Calculated properties

Q: What does r2SCAN+rVV10 give for Ba6BiTe2At3 (space group C2/m)?
A: The Vzz(Bi) is 7.08 ×10²¹ V/m², the electric field gradient asymmetry η at the bismuth nucleus is 0.02, the magnitude of the Bi quadrupole coupling constant is 72.2 MHz, the highest Bi NQR frequency is 12.0 MHz, the Vzz(Te) is 3.10 ×10²¹ V/m² and the electric field gradient asymmetry η at the tellurium nucleus is 0.02.